Within GGA-PBEsol, a neutral zinc-site vacancy (site 3 of 3) in MgCd3Zn4O8 in No. 8 (32-site supercell) is found to have an average outward movement of the atoms coordinating the defect site of 0.168 angstrom and a displacement d_max of the most displaced host atom of 0.332 angstrom.

Within GGA-PBE, a neutral aluminum-on-arsenic antisite defect (next to 3 Al and 1 Ga) in Ga2AlPAs2 in No. 156 (24-site supercell) is found to have an average outward movement of the atoms coordinating the defect site of 0.073 angstrom and a displacement d_max of the most displaced host atom of 0.097 angstrom.

A neutral oxygen-site vacancy (4-fold site) in LaYO3 in No. 156 (30-site supercell) was studied in r²SCAN, where its average outward movement of the atoms coordinating the defect site equals -0.001 angstrom and its displacement d_max of the most displaced host atom equals 0.077 angstrom.

Within GGA-PBE, a neutral hafnium-site vacancy in Zr2HfSiO8 in No. 65 (48-site supercell) is found to have an average outward movement of the atoms coordinating the defect site of 0.173 angstrom and a displacement d_max of the most displaced host atom of 0.314 angstrom.

A neutral lithium-site vacancy in LiRuIn2 in No. 225 (32-site supercell) was studied in GGA-PBEsol, where its average outward movement of the atoms coordinating the defect site equals -0.107 angstrom and its displacement d_max of the most displaced host atom equals 0.107 angstrom.

A neutral Se-on-Ge antisite in SnGeSe4 in P2/m (under +1.5% of biaxial strain in the (100) plane ({0001} on the underlying hexagonal axes), 24-atom cell) was studied in PBE+D3(BJ), where its average outward movement of the atoms coordinating the defect site equals 0.073 angstrom and its displacement d_max of the most displaced host atom equals 0.082 angstrom.

Within rev-vdW-DF2, a neutral Sb vacancy (site 1 of 2) in GeSb2S4 in R3m (28-atom cell) is found to have an average outward movement of the atoms coordinating the defect site of 0.026 angstrom and a displacement d_max of the most displaced host atom of 0.735 angstrom.

Within GGA-PBE, a neutral cesium-site vacancy in CsGaS2-mC16 in No. 15 (32-site supercell) is found to have an average outward movement of the atoms coordinating the defect site of 0.101 angstrom and a displacement d_max of the most displaced host atom of 0.400 angstrom.

A neutral platinum-on-gold antisite defect (next to 4 Au and 8 Pt) in Pt5Au3 in No. 139 (32-site supercell) was studied in GGA-PBE, where its average outward movement of the atoms coordinating the defect site equals -0.017 angstrom and its displacement d_max of the most displaced host atom equals 0.029 angstrom.

Within GGA-PBEsol, a neutral aluminum-site vacancy in Ga5AlN6 in No. 156 (48-site supercell) is found to have an average outward movement of the atoms coordinating the defect site of 0.235 angstrom and a displacement d_max of the most displaced host atom of 0.253 angstrom.

Within r²SCAN, a neutral vanadium-on-iridium antisite defect (site 1 of 2) in VIr3 in No. 139 (32-site supercell) is found to have an average outward movement of the atoms coordinating the defect site of -0.010 angstrom and a displacement d_max of the most displaced host atom of 0.077 angstrom.

A neutral platinum-on-aluminum antisite defect (11-fold site) in Pt2Al3 in No. 164 ((0001)-oriented, in-plane biaxial strain of -0.8%, supercell size 45 atoms) was studied in GGA-PBEsol, where its average outward movement of the atoms coordinating the defect site equals -0.010 angstrom and its displacement d_max of the most displaced host atom equals 0.234 angstrom.

Within r²SCAN+D3(BJ), a neutral Mo vacancy (site 1 of 3) in WMo3S2Se6 in Cm (24-atom cell) is found to have an average outward movement of the atoms coordinating the defect site of 0.019 angstrom and a displacement d_max of the most displaced host atom of 0.504 angstrom.

A neutral cobalt-on-zinc antisite defect in CoZnO3 in No. 148 (40-site supercell) was studied in GGA-PBE, where its average outward movement of the atoms coordinating the defect site equals -0.116 angstrom and its displacement d_max of the most displaced host atom equals 0.167 angstrom.

A neutral Al vacancy (site 2 of 3) in InAl3N4 in P3m1 (32-atom cell) was studied in GGA-PBEsol, where its average outward movement of the atoms coordinating the defect site equals 0.215 angstrom and its displacement d_max of the most displaced host atom equals 0.223 angstrom.

A neutral silicon-site vacancy (next to 3 C) in SiC in No. 38 (biaxial ε∥ = +3%, (001) plane in the ordered lattice's basis, cell size 32 atoms) was studied in GGA-PBEsol, where its average outward movement of the atoms coordinating the defect site equals 0.255 angstrom and its displacement d_max of the most displaced host atom equals 0.391 angstrom.

Within GGA-PBEsol, a neutral S vacancy in Cd2STe in P3m1 (under -0.75% of biaxial strain in the (0001) plane (on the ordered crystal's own axes), 36-atom cell) is found to have an average outward movement of the atoms coordinating the defect site of -0.270 angstrom and a displacement d_max of the most displaced host atom of 1.039 angstrom.

Within GGA-PBEsol, a neutral Sb vacancy (8-fold site) in CaSb2 in P21/m (24-atom cell) is found to have an average outward movement of the atoms coordinating the defect site of 0.010 angstrom and a displacement d_max of the most displaced host atom of 0.156 angstrom.

Within r²SCAN, a neutral nitrogen-on-carbon antisite defect in Nb3CN2 in No. 38 (30-site supercell) is found to have an average outward movement of the atoms coordinating the defect site of 0.002 angstrom and a displacement d_max of the most displaced host atom of 0.011 angstrom.

Within r²SCAN, a neutral Al-on-Sb antisite (next to 3 Al and 1 Ga) in GaAl5P4Sb2 in P1 (24-atom cell) is found to have an average outward movement of the atoms coordinating the defect site of -0.065 angstrom and a displacement d_max of the most displaced host atom of 0.112 angstrom.

Within GGA-PBEsol, a neutral aluminum-site vacancy in AlInPSb in No. 25 (32-site supercell) is found to have an average outward movement of the atoms coordinating the defect site of -0.307 angstrom and a displacement d_max of the most displaced host atom of 0.568 angstrom.

A neutral Sn vacancy in SnSi3C4 in P3m1 (under -1.5% of biaxial strain in the (0001) plane (on the ordered crystal's own axes), 32-atom cell) was studied in GGA-PBEsol, where its average outward movement of the atoms coordinating the defect site equals -0.070 angstrom and its displacement d_max of the most displaced host atom equals 0.164 angstrom.

A neutral gallium-site vacancy (site 5 of 6) in Ga6PAs3Sb2 in No. 25 (24-site supercell) was studied in GGA-PBE, where its average outward movement of the atoms coordinating the defect site equals -0.371 angstrom and its displacement d_max of the most displaced host atom equals 1.020 angstrom.

A neutral tin-site vacancy in Sn2GeSe6 in No. 12 (27-site supercell) was studied in PBE+D3(BJ), where its average outward movement of the atoms coordinating the defect site equals -0.429 angstrom and its displacement d_max of the most displaced host atom equals 2.267 angstrom.